- ZrMoHfTaC2N2 (space group C2/m): DFT-PBEsol (remark: doubtful: the cell and its end members may not have kept one structure) mixing enthalpy with respect to C2/m Zr2HfTaC2N2 and C2/m Mo2HfTaC2N2 -37.78 meV/atom
- ZrMo3Hf2Ta2C4N4 (space group C2/m): hybrid DFT (HSE06) (remark: doubtful: it includes the strain energy of another functional's geometry) mixing enthalpy with respect to C2/m Zr2HfTaC2N2 and C2/m Mo2HfTaC2N2 -8.963 meV/atom